Computed values

With PBEsol, we obtain for cubic ReSTe [F-43m] (remark: doubtful: the gap is so narrow that the bands may be crossed or inverted) a calculated band-gap energy of 0.0 eV.

Calculations on tetragonal FNaNb₄O₅ [P4/mmm] (+1% biaxial strain in the (001) plane) with optB88-vdW yield a calculated band-gap energy of 0.0 eV.